Simulation summary

formula  space group  method  magnetic moment [μ_B/atom]
Cs4Rb8Cu12V7SbO32  No. 160  r2SCAN  0.0
Ni3SbAs  P-6m2  r2SCAN  0.0